Gd2MgGe2H [P4/mbm]
functional: r2SCAN
magnetic moment: 0.00 μB per atom

VFeRh [I4mm]
functional: r2SCAN
magnetic moment: 0.00 μB per atom

Cs3Li3SbAs [R3m]
functional: r2SCAN
magnetic moment: 0.00 μB per atom

Mg(IO3)(IO4) [Pmn2_1]
functional: r2SCAN
magnetic moment: 0.00 μB per atom

ScVB4 [Cmmm]
functional: PBE
magnetic moment: 0.00 μB per atom

Fe2RhSn [F-43m]
functional: PBE
magnetic moment: 1.30 μB per atom

Ta5W3PdSe [P4/nmm]
functional: PBE
magnetic moment: 0.00 μB per atom

TaCl4 (tantalum tetrachloride) [C2/m]
functional: r2SCAN+rVV10
magnetic moment: 0.00 μB per atom